{"formula": "reaction NiCp2* → Ni(Cp)* + (Cp)* on Al-terminated Ni2Al3(10-11)", "xc": "RPBE//rev-vdW-DF2", "remark": "this method puts whole depositions too far uphill", "ΔE of reaction with adsorbates at infinite separation [eV]": -2.71}
{"formula": "low-density non-crystalline InGaZnO4 (mass density 5.24 g/cm³)", "case": "O atom (bonded to 1 In, 1 Ga and 1 Zn; 3.37 Å from the defect) at an O vacancy holding one H (charge -1; as H on metal; the missing O was bonded to 1 In, 1 Ga and 1 Zn; nearest metals Ga at 1.5 Å, Zn at 1.7 Å, In at 2.3 Å, Zn at 3.0 Å and Zn at 3.3 Å)", "xc": "DFT (r2SCAN)", "remark": "not checked against measurements; a learned potential made the glass; it may ionize in a larger cell; metals trap two of the electrons, and in HSE06 such forms are almost never as stable as charge +1; without the cell's charged background, about 0.2 eV higher per unit of positive charge; with the core hole its sign may differ", "ΔE_B(O 1s, initial state) with respect to the pristine-film O average [eV]": -0.64, "initial-state O 1s core-level shift (CLS) from the same atom's binding energy in the pristine structure [eV]": -0.23}